CsNi3Ge2Si2 (R-3m), no spin
functional: r2SCAN+rVV10
formation enthalpy: -0.3 eV/atom